Simulation summary

P in place of one Sc atom 2.6 Å below the Sc-terminated ScSi(010) surface, axes c < a < b, P relaxes off the site by RPBE on rescaled rev-vdW-DF2 geometries (remark: the same calculation in rev-vdW-DF2 missed its lab check on pure metals) => substitution energy (P taken from gaseous PH3 minus 3/2 H2, Sc returned to solid Sc) 2.83 eV, segregation energy (from the like site 4.8 Å deep, negative if this site is favored) -0.14 eV